First-principles data

H2O adsorbed on a full inhibitor layer of acetylacetone (enol) (bound by Hacac + OH* → C5H7O2* + H2O; 3.1 per nm²) on non-crystalline Ta2O5 with 4.7 surface OH groups per square nanometer (cell footprint 1.27 nm², gas pressure set to 10 Pa) was studied in transition-state theory on HSE06-D3(BJ)//r2SCAN+rVV10 (remark: r2SCAN+rVV10 missed its lab check on layers' densities and losses; one patch of a glass that a learned potential made; the slab has a lower form), where its log10 of the equilibrium fractional coverage by the intact molecule, ignoring reactions (250 °C) equals -6.8. Bis(ethylcyclopentadienyl)ruthenium adsorbed on a full inhibitor layer of acetic acid (bound by AcOH + NH2* → C2H3O2* + NH3; 4.3 per nm²), less one molecule per cell, on a-Si3N4 with an areal density of 4.3 per nm² for NH2 and 4.3 per nm² for NH (cell footprint 1.16 nm², gas pressure set to 10 Pa) was studied in transition-state theory on rev-vdW-DF2//r2SCAN+rVV10 (remark: not checked against measurements; one patch of a glass that a learned potential made; the slab has a lower form; with estimated vibrations), where its log10 of the equilibrium fractional coverage by the intact molecule, ignoring reactions (250 °C) equals -7.4. Within transition-state theory on rev-vdW-DF2//r2SCAN+rVV10, trimethoxy(propyl)silane adsorbed on model native oxide of Mo: a-MoO3, 4.1 OH nm⁻² (cell footprint 1.46 nm², gas pressure set to 10 Pa) (remark: not checked against measurements; one patch of a glass that a learned potential made) is found to have a log10 of the equilibrium fractional coverage by the intact molecule, ignoring reactions (250 °C) of -6.8. Within transition-state theory on rev-vdW-DF2//r2SCAN+rVV10, bis(hexafluoroacetylacetonato)copper adsorbed on Cu(111) (clean surface) (cell footprint 1.48 nm², gas pressure set to 10 Pa) (remark: this method missed its lab check on desorption; a lower, reacted state exists; the adsorbed molecule has a nearly broken bond) is found to have a log10 of the equilibrium fractional coverage by the intact molecule, ignoring reactions (250 °C) of -0.3. Within transition-state theory on optB88-vdW//r2SCAN+rVV10, H2 adsorbed on a-TiO2 (4.1 OH/nm²) bearing O-MoO2Cl* from O-H* + MoO2Cl2 → O-MoO2Cl* + HCl (cell footprint 1.46 nm², gas pressure set to 10 Pa) (remark: not checked against measurements; one patch of a glass that a learned potential made; the precursor's own reaction is doubtful) is found to have a log10 of the equilibrium fractional coverage by the intact molecule, ignoring reactions (250 °C) of -7.0. Within transition-state theory on rev-vdW-DF2//r2SCAN+rVV10, 2,2,6,6-tetramethyl-3,5-heptanedione (enol) adsorbed on non-crystalline HfO2 with 6.7 surface OH groups per square nanometer (cell footprint 2.39 nm², gas pressure set to 10 Pa) (remark: not checked against measurements; one patch of a glass that a learned potential made) is found to have a log10 of the equilibrium fractional coverage by the intact molecule, ignoring reactions (250 °C) of -2.4. Tricarbonyl(2,3-dimethylbutadiene)ruthenium adsorbed on clean (001) surface of C54-TiSi2 (cell footprint 1.57 nm², gas pressure set to 10 Pa) was studied in transition-state theory on r2SCAN+rVV10 (remark: not checked against measurements; the slab has a lower form), where its log10 of the equilibrium fractional coverage by the intact molecule, ignoring reactions (250 °C) equals 0.0. Tricarbonyl(trimethylenemethane)ruthenium adsorbed on a full inhibitor layer of (dimethylamino)trimethylsilane (bound by SiMe3(NMe2) + H* → SiC3H9* + C2H7N; 3.4 per nm²), less one molecule per cell, on non-crystalline InGaZnO4 with 6.9 surface OH groups per square nanometer (cell footprint 1.16 nm², gas pressure set to 10 Pa) was studied in transition-state theory on HSE06-D3(BJ)//r2SCAN+rVV10 (remark: not checked against measurements; one patch of a glass that a learned potential made; the slab has a lower form; with estimated vibrations), where its log10 of the equilibrium fractional coverage by the intact molecule, ignoring reactions (250 °C) equals -8.6. Mo(CO)6 adsorbed on a full inhibitor layer of butylphosphonic acid (bound by BuPO3H2 + OH* → PC4H10O3* + H2O; 5.4 per nm²) on non-crystalline Al2O3 with 7.2 surface OH groups per square nanometer (cell footprint 1.11 nm², gas pressure set to 10 Pa) was studied in transition-state theory on rev-vdW-DF2//r2SCAN+rVV10 (remark: not checked against measurements; one patch of a glass that a learned potential made; the reference layer relaxed to a lower form; the slab has a lower form; with estimated vibrations), where its log10 of the equilibrium fractional coverage by the intact molecule, ignoring reactions (250 °C) equals -9.5. Mo(CO)6 adsorbed on a full inhibitor layer of butanal (bound by butanal → C4H7O* + ½ H2; 4.0 per nm²) on bare W(110) (1.48 nm² cell, gas at 10 Pa) was studied in transition-state theory on rev-vdW-DF2//r2SCAN+rVV10 (remark: not checked against measurements; with estimated vibrations), where its log10 of the equilibrium fractional coverage by the intact molecule, ignoring reactions (250 °C) equals -10.8. (2,4-dimethylpentadienyl)(ethylcyclopentadienyl)ruthenium adsorbed on a full inhibitor layer of pyridine (bound by pyridine → C5H4N* + ½ H2; 4.5 per nm²) on bare TiN(100) (1.78 nm² cell, gas at 10 Pa) was studied in transition-state theory on rev-vdW-DF2//r2SCAN+rVV10 (remark: not checked against measurements; with estimated vibrations), where its log10 of the equilibrium fractional coverage by the intact molecule, ignoring reactions (250 °C) equals -10.6. Within transition-state theory on HSE06-D3(BJ)//r2SCAN+rVV10, Mo(CO)6 adsorbed on a full inhibitor layer of bis(dimethylamino)dimethylsilane (bound by SiMe2(NMe2)2 + H* → SiC4H12N* + C2H7N; 2.1 per nm²), less one molecule per cell, on non-crystalline SiO2 with 4.1 surface OH groups per square nanometer (cell footprint 1.45 nm², gas pressure set to 10 Pa) (remark: not checked against measurements; one patch of a glass that a learned potential made; the reference layer relaxed to a lower form; the slab has a lower form; with estimated vibrations) is found to have a log10 of the equilibrium fractional coverage by the intact molecule, ignoring reactions (250 °C) of -6.7.